[r²SCAN] orthorhombic Br1 N1 Zn2 in Pna2₁, orthorhombic: computed energy gap of the non-polar reference = 2.54 eV
[r²SCAN] orthorhombic Ca1 Hf2 O6 Sr1 in Imm2, orthorhombic: computed energy gap of the non-polar reference = 4.33 eV
[r²SCAN] tetragonal Ba1 O12 Sr3 Ti4 in I4mm, tetragonal: computed energy gap of the non-polar reference = 2.23 eV
[r²SCAN] CdBeS2 in Pmc21: computed energy gap of the non-polar reference = 2.44 eV